Computed values

Formula  Symmetry  System  Functional  Result  measured
HgCdSi2As4  I-4  -  HSE06  magnetic moment per atom 0.00 μB per atom  -
potassium tetrachloropalladate(II)  P4/mmm  -  r2SCAN, of the electrons alone, at long wavelengths  optical anisotropy Δn 0.152  -
Nb-Al compound Nb2Al  I4/mmm  -  r2SCAN  crystal density 6.75 g/cc; energy above the convex hull of competing phases 141 meV atom⁻¹; cohesive energy of the solid 5.69 eV per atom; electronic density of states at the Fermi level N(E_F) 0.59 per eV per atom  Nb2Al (P42/mnm): density = 6.9 g/cm³
LiMnP  P4/nmm  -  r2SCAN  electron effective mass for density of states calculations 1.42 mₑ; lightest principal electron mass 0.70 mₑ; heaviest principal electron mass 0.93 mₑ; CB to CB+1 separation ΔE at the CBM k-point 0.00 eV; valence-band DOS effective mass 2.65 mₑ; minimum eigenvalue of the hole effective-mass tensor 0.71 mₑ  -
InAlTeO6  P312  -  HSE06  volume per atom 10.5 Å^3/atom  -
strontium lanthanum antimonide Sr2La2Sb3  I-4  -  PBEsol, quasi-harmonic to first order  PBEsol mean coefficient of linear thermal expansion (CLTE) between 300 and 1000 K 14.3 ×10⁻⁶ K⁻¹; mean linear thermal expansivity at 300 K calculated with the PBEsol functional 13.9 ×10⁻⁶ K⁻¹; GGA-PBEsol mean Grüneisen coefficient at 300 K 1.51; (∂P/∂T)_V at 300 K from PBEsol 1.90 MPa/K  -
calcium rhodium phosphide CaRh6P4  P-6m2  -  r2SCAN  volume per atom 14.1 Å^3/atom  -
K2TeS2  Cmc21  -  r2SCAN  optical dielectric constant 5.73  -
La2O2Se  P-3m1  -  DD-r2SCANH with spin-orbit coupling  theoretical E_gap 3.79 eV  -
cesium gold antimonide Cs3Au3Sb2  R-3m  -  HSE06  theoretical E_gap 1.78 eV  -
Bi2S2ICl  Pmm2  -  a calculation of effective masses (r2SCAN on HSE06+D3's structure, without spin-orbit coupling)  minimum eigenvalue of the hole effective-mass tensor 0.67 mₑ; largest principal effective mass of holes 0.73 mₑ; energy separation between the highest and second-highest valence bands at the VBM k-point 0.62 eV; closest approach in energy of the next band to the lowest conduction band in the vicinity of the CBM 0.00 eV; minimum splitting between the top two valence bands near the VBM 0.51 eV  -
lithium chromium telluride LiCrTe2  P-3m1  -  r2SCAN+rVV10  magnetic moment per atom 0.00 μB per atom  -
CaZnNI  Pnma  -  r2SCAN  theoretical minimum direct band gap 2.41 eV  -
potassium lithium magnesium oxide KLiMg3O4  Cm  -  r2SCAN  volume per atom 12.3 Å^3/atom  -
strontium cadmium zinc telluride SrCd2ZnTe4  I-42m  element: Sr  a learned potential, harmonic, on a structure that the potential relaxed and DFT didn't  lowest Γ-point optical phonon frequency from a machine-learned potential (negative if imaginary) 32 cm⁻¹; highest Γ-point phonon frequency without LO-TO splitting (machine-learning potential) 183 cm⁻¹; lowest cell-doubling zone-boundary phonon frequency (MLIP, imaginary modes shown as negative) 7 cm⁻¹; largest imaginary phonon frequency from a machine-learning potential (given as negative, 0 if none) -9 cm⁻¹; MLIP maximum phonon frequency 194 cm⁻¹  -
TaVO5  Pnma  -  r2SCAN  ΔE_f -2.81 eV per atom  -